Formula  Space group  Case  Theory  Result
KN3  R-3m, #166  -  r²SCAN  hole conductivity effective mass (directional harmonic mean) 2.340 m₀
(100)-oriented GaIn2PSb2 surface  I-4m2, #119  10.9-Å-thick slab  mBEEF  E_vac − E_CBM 4.21 eV